Simulation summary

Calculations on an isolated pair of neutral Ta and Pb atoms (lowest electronic state found) with scalar-relativistic r²SCAN yield an energy separation of the two lowest-lying electronic configurations found at an internuclear distance of 1 Å of 0.41 eV, an energy separation of the two lowest-lying electronic configurations found at an internuclear distance of 1.1 Å of 0.19 eV, an energy separation of the two lowest-lying electronic configurations found at an internuclear distance of 1.2 Å of 0.52 eV, an energy separation of the two lowest-lying electronic configurations found at an internuclear distance of 1.5 Å of 0.80 eV, an energy separation of the two lowest-lying electronic configurations found at an internuclear distance of 1.6 Å of 0.34 eV and an energy separation of the two lowest-lying electronic configurations found at an internuclear distance of 1.8 Å of 0.40 eV.